Calculations on Sc₅Ni₂Bi (I4/mcm, #140) with r²SCAN (remark: metallic, and in good metals electrons carry most of the heat) yield a bulk over shear modulus of 3.47, a longitudinal sound speed of 3.74 km/s, a transverse sound speed of 1.71 km/s, a mean sound speed of 1.92 km/s, a Debye temperature of 208 K and a minimum lattice thermal conductivity of 0.53 W/(m K).

Calculations on Er3Cu4Ge4 (Immm) with r²SCAN (remark: metallic, and in good metals electrons carry most of the heat) yield a bulk over shear modulus of 1.45, a longitudinal sound speed of 4.80 km/s, a transverse sound speed of 2.88 km/s, a mean sound speed of 3.18 km/s, a Debye temperature of 368 K and a minimum lattice thermal conductivity of 0.89 W/(m K).

With r²SCAN, we obtain for Sc₅Rh₄In (P4/mmm, #123) (remark: metallic, and in good metals electrons carry most of the heat) a bulk over shear modulus of 3.44, a longitudinal sound speed of 4.30 km/s, a transverse sound speed of 1.97 km/s, a mean sound speed of 2.22 km/s, a Debye temperature of 253 K and a minimum lattice thermal conductivity of 0.67 W/(m K).

Calculations on langasite-type La₃Zn₃Ge₂SbO₁₄ with r²SCAN yield a bulk over shear modulus of 3.05, a longitudinal sound speed of 5.41 km/s, a transverse sound speed of 2.58 km/s, a mean sound speed of 2.90 km/s, a Debye temperature of 361 K and a minimum lattice thermal conductivity of 1.0 W/(m K).

Calculations on Mn₄Fe₃Ga₂ (P-1, #2) with r²SCAN (remark: metallic, and in good metals electrons carry most of the heat) yield a bulk over shear modulus of 2.36, a longitudinal sound speed of 4.73 km/s, a transverse sound speed of 2.46 km/s, a mean sound speed of 2.75 km/s, a Debye temperature of 345 K and a minimum lattice thermal conductivity of 0.95 W/(m K).

Calculations on ZnPt₁₂O₁₆ (Fm-3, #202) with r²SCAN (remark: metallic, and in good metals electrons carry most of the heat) yield a bulk over shear modulus of 3.54, a longitudinal sound speed of 5.11 km/s, a transverse sound speed of 2.32 km/s, a mean sound speed of 2.61 km/s, a Debye temperature of 337 K and a minimum lattice thermal conductivity of 1.0 W/(m K).

With r²SCAN, we obtain for CuTeF₆ (C2/c, #15) a bulk over shear modulus of 1.60, a longitudinal sound speed of 3.54 km/s, a transverse sound speed of 2.07 km/s, a mean sound speed of 2.29 km/s, a Debye temperature of 283 K and a minimum lattice thermal conductivity of 0.74 W/(m K).

With r²SCAN, we obtain for Mg8Sn3Ge (Pm-3m) a bulk over shear modulus of 1.23, a longitudinal sound speed of 5.35 km/s, a transverse sound speed of 3.34 km/s, a mean sound speed of 3.68 km/s, a Debye temperature of 376 K and a minimum lattice thermal conductivity of 0.79 W/(m K).